{"formula": "diffusion of the Al vacancy along the Σ3 (111)[1-10] symmetric tilt grain boundary in CsCl-type IrAl", "xc": "r2SCAN meta-GGA", "remark": "not checked against measurements", "E_segr vs the same defect in bulk IrAl (<0 = bound) [eV]": 1.83}